DFT results

monoclinic HfZr4MoN6 (space group Pm), neutral molybdenum on the zirconium site (MoZr) (site 2 of 4), 24-atom cell
functional: r2SCAN+SOC
electronic DOS in a window of about ±0.4 eV centered on the Fermi energy: 0.428 states/eV per atom

RbInAs (space group C2/m)
functional: DFT-r2SCAN
computed maximum gap around the Fermi energy: 0.620 eV
computed highest occupied to lowest unoccupied eigenvalue gap: 0.620 eV

La2Zr2O7 pyrochlore, substitutional scandium impurity at the lanthanum site (ScLa), 1 in 8
functional: DD-r2SCANH
computed maximum gap around the Fermi energy: 6.439 eV
computed highest occupied to lowest unoccupied eigenvalue gap: 6.439 eV

tetragonal Ti2PtNiGe2 (space group P-4m2), substitutional arsenic impurity at the germanium site (AsGe), 1 in 8
functional: r2SCAN+SOC
computed maximum gap around the Fermi energy: 0.314 eV
computed highest occupied to lowest unoccupied eigenvalue gap: 0.000 eV